Pb2Sn2SeSTe2 [P2/m] | HSE12 (remark: doubtful: it includes the strain energy of another functional's geometry) | excess enthalpy over a mechanical mixture of P2/m PbSnSeTe and P2/m PbSnSTe: 5.853 meV atom⁻¹